[LAK on r²SCAN geometries] amorphous InGaZnO4, O atom (bonded to 2 In and 1 Ga; 3.76 Å from the defect) at an O vacancy (charge 0; the missing O was bonded to 2 In and 2 Zn; nearest metals In at 1.7 Å, Zn at 1.8 Å, In at 2.4 Å, Ga at 3.0 Å and Zn at 3.5 Å) (remark: such values missed their lab check; a learned potential made the glass; includes a lasting rearrangement of the glass): ¹⁷O quadrupolar coupling constant C_Q = 4.53 MHz